Calculated properties

| Compound | Symmetry | System | Functional | Remark | Calculated band gap [eV] |
|---|---|---|---|---|---|
| Ag2AlBSe4 | I-4 | (100) surface, 11.5 Å film | HSE06 | - | 1.5 |
| NbW(001) | P4/nmm | thickness t = 12.9 Å | r²SCAN+SOC | - | 0.0 |
| gamma-H4NBr | - | - | r²SCAN0 | - | 6.7 |
| Al5PAsSb3(010) | Imm2 | thickness t = 4.2 Å | HSE06 | - | 1.7 |
| β-SrHN(010) | - | thickness t = 3.9 Å | HSE12 | - | 2.5 |
| Ba2CrNbO6 | Fm-3m | - | HSE06 | not the ground state | 3.5 |
| AcLaS4 | - | (010) slab, thickness: approx. 8 Å, indexing: ordered cell | HISS | - | 3.0 |
| RbLiCdS2 | C2/m | - | HSE06 | - | 2.9 |
| HgZn3SSe3 | Cm | (010) surface, 6.0 Å film | HSE06 | - | 2.5 |
| KGaSe2(001) | C2/c | thickness t = 21.4 Å | HISS | - | 3.8 |
| ordered Cd0.5Zn0.5S(100) | P-4m2 | thickness t = 9.8 Å | r2SCAN | - | 2.2 |
| Hf3RuZn2 | - | (110) film, about 9 Å thick, with Os for the outermost Ru | HSE06 | - | 0.0 |